Calculations on As1 In2 Li1 Se2 [I-4m2] with r2SCAN+rVV10 yield a Vzz(Li) of -0.021 ×10²¹ V/m², a lithium electric field gradient (EFG) asymmetry parameter of 0.00, a magnitude of CQ(Li) of 0.020 MHz, a highest Li NQR frequency of 0.010 MHz, a Vzz(In) of -3.23 ×10²¹ V/m² and an indium electric field gradient (EFG) asymmetry parameter of 0.92.